First-principles data

SevenNet-0 (machine-learned potential) predicts that trigonal InPN2 (P3m1, #156) has a volume per atom of 14.8 Å3/atom.